| compound | space group | case | theory | result |
|---|---|---|---|---|
| In4GaAlSb6 | Pm | - | r²SCAN | unit cell dimension a 7.860 angstrom; cell parameter along the b axis 4.548 angstrom; lattice parameter c 11.11 angstrom |
| ordered Ba0.5Sr0.5TiO3 | P4mm, tetragonal | indium replacing titanium (site 1 of 2), on 1 of 8 sublattice sites | PBEsol | unit cell dimension a 3.988 angstrom; lattice parameter c 7.946 angstrom; ⟨d⟩ from the doped site to its 6 NNs 2.117 angstrom; volume change per atom 2.706 % |
| Al2GaP3 | P3m1, trigonal | (11-20) surface plane, 5.8 Å thick layer | PBE | conduction band minimum below the vacuum level 5.07 eV |
| Al2As2GaSb | Cm, monoclinic | - | HSE06 | calculated direct gap E_g,dir 1.470 eV |